First-principles data

## CaLi in Pm-3m
PET-OMAD-S (machine-learned potential) results
V/N: 30.5 A^3/atom

## Pb3HgSe2Te2 in Amm2
DFT-r2SCAN results
energy at which optical absorption first reaches 10 per micrometre: 1.440 eV
power reflection coefficient at 589 nm: 50.77 %
index of refraction at 589 nm: 4.854
extinction coefficient at 589 nm: 2.275
index of refraction at 193 nm: 1.288
extinction coefficient at 193 nm: 1.562

## Ge4HfRu6 in P-6m2
DFT-PBEsol results
elastic tensor component C33: 302.1 GPa
elastic tensor component C44: 101.5 GPa
isotropic Poisson ratio (VRH): 0.347
polycrystalline longitudinal sound velocity: 5.529 km/s
speed of sound (shear waves, polycrystal): 2.677 km/s
Debye temperature derived from elastic moduli: 364.6 K

## Sc6N in P-31m
DFT-PBEsol results
formation energy: -0.53 eV per atom